Computed values

compound & symmetry & system & method & remark & result & experiment \\
\hline
rutile TiO2 & P42/mnm & +1% uniaxial strain along [001] & GW (G0W0@PBE) & - & computed E$_{g}$ 3.10 eV & unstrained TiO2 (rutile, P42/mnm): band gap 3.03 eV (bulk) \\
TiTa2Nb3N6 & P3m1 & - & PET-MAD-S 1.6 (machine-learned potential) & - & atomic volume 10.7 Å³/atom & - \\
Ba$_{3}$RhNbO$_{7}$ & I4mm & -1.2% (100) biaxial strain & PBEsol & doubtful & electronic DOS in a window of about ±0.4 eV centered on the Fermi energy 0.230 states/eV per atom & - \\
Na$_{2}$SrSnO$_{4}$ & P$\bar{6}$m2 & under uniaxial strain of +1.6% in the [0001] direction, other dimensions fixed & GLLB-SC & - & computed minimum direct band gap 2.534 eV & - \\